Simulation summary

MS0 predicts that CdHgZn$_2$S$_4$ (Cm) (at a pressure of 4 GPa) has an atomic volume of 21.4 A^3/atom.